Compound; Space group; System; Theory; Remark; Result
Zr₃WSe₈; #166; -; PBEsol; -; density of states within about 0.4 eV of the Fermi level 0.445 states/eV per atom
C6H8N10O10; P-1; +0.5% biaxial strain in the (001) plane; r2SCAN+D3(BJ); -; mean in-plane stress, positive in tension 0.131 GPa
Sr₂RhAl; #160; -; PET-OMat-S (machine-learned potential); -; volume 33.5 Å³/atom
LaAlWO₆; #149; -; PBEsol; doubtful; hole mass (harmonic mean over directions) 1.690 m_e